Computed values

Q: What does LAK on r²SCAN geometries give for an O atom (bonded to 1 In, 1 Ga and 2 Zn at 1.86 to 2.31 Å) in low-density amorphous structure of InGaZnO$_4$ at 5.53 grams per cubic centimetre (defect-free, melt-quenched sample 2) (remark: such values missed their lab check; a learned potential made the glass)?
A: The ¹⁷O C_Q is 3.41 MHz.